Simulation summary

## MoWS₃Se, free-standing 2D crystal, -1.6% in-plane uniaxial strain perpendicular to the shortest lattice vector
DFT (LDA) results
remark: doubtful
ionization energy: 6.12 eV